First-principles data

- Zr3GaO (space group Cmcm, no. 63): r²SCAN+D3(BJ)+SOC density of states within about 0.4 eV of the Fermi level 0.513 states/eV per atom
- CuInCr4S8 (space group F-43m, no. 216), Sn at the Cr position, 1/8 substitution: mBEEF density of states within about 0.4 eV of the Fermi level 0.096 states/eV per atom, spin polarisation near the Fermi level -19.83 %, net spin moment of the cell 20 μB, largest spin moment on one atom 3.049 μB